First-principles data

Calculations on cobalt on the titanium site in anatase (TiO2) (spin-1/2 center with charge 0 and roughly C_2v symmetry) with DD-PBE0 on HSE06 geometries (remark: a lower, rearranged state exists) yield a N↑ − N↓ summed over all Co atoms of 0.85 electrons, a N↑ − N↓ summed over all O atoms of 0.15 electrons and a N↑ − N↓ summed over all Ti atoms of 0.00 electrons.